Calculated properties

formula, space group, theory, Δn at 589 nm (for hν < direct Eg), refractive index at 589 nm (for photon energies below the direct gap)
thortveitite-type In2Si2O7, -, "r2SCAN with independent particles and HSE06's gap, at 589 nm", 0.069, 1.76
Rb2NaNbS4, Fddd, "r2SCAN+rVV10 with independent particles and HSE06's gap, at 589 nm", 0.034, 2.10
La3YO6, R-3, "r2SCAN with independent particles and HSE06's gap, at 589 nm", 0.009, 1.96
wolframite InTaO4, -, "r2SCAN with independent particles and HSE06's gap, at 589 nm", 0.068, 2.10